First-principles data

With DFT-r2SCAN, we obtain for Pt2RhZn in Pmm2 a volume of 14.5 Å³/atom.

With DFT-HSE06, we obtain for Pt3Au2Cu in P-3m1 a theoretical band gap of 0.00 eV.